DFT results

Task: estimate the bond-order (force field) result for ordered CdSe0.25Te0.75 [R3m, #160] (+3% biaxial strain in the (10-10) plane).
Answer: strain energy per atom 11.77 meV per atom and half-trace of the in-plane stress tensor (compression negative) 1.921 GPa

Q: What does DFT-PBE give for ordered Ta1.5Nb0.5O5 [Pm, #6] (+1% uniaxial strain along [010])?
A: The strain energy per atom is 2.591 meV per atom and the uniaxial stress (tension positive) is 6.207 GPa.

Q: What does DFT-r2SCAN give for TaN [I4_1md, #109] (-2% biaxial strain in the (001) plane) (remark: doubtful)?
A: The strain energy per atom is 25.25 meV per atom.

Q: What does MACE-MPA-0 (machine-learned potential) give for PdNiSi2 [Pmc2_1, #26] (+2% uniaxial strain along [001], other dimensions held)?
A: The strain energy per atom is 4.077 meV per atom and the uniaxial stress (tension positive) is 4.745 GPa.

Q: What does GFN1-xTB (tight binding) give for a 2D form of WTiMoS6 (-1% uniaxial strain in its plane, at right angles to a shortest lattice vector)?
A: The strain energy per atom is 0.530 meV per atom and the uniaxial stress (tension positive) is -0.734 N/m.

Q: What does DFT-PBEsol give for a sheet of WSSe (-0.75% biaxial strain in its plane)?
A: The strain energy per atom is 1.984 meV per atom and the mean normal membrane stress (tension positive) is -1.306 N/m.

Task: estimate the PET-OMat-S (machine-learned potential) result for Ag3CuIn4 [Pmm2] (-0.75% biaxial strain in the (001) plane).
Answer: strain energy per atom 0.576 meV per atom and half-trace of the in-plane stress tensor (compression negative) -0.568 GPa

Q: What does SCAN give for a 2D form of ZrSnSe4 (-1.5% biaxial strain in its plane)?
A: The strain energy per atom is 5.367 meV per atom and the mean normal membrane stress (tension positive) is -1.185 N/m.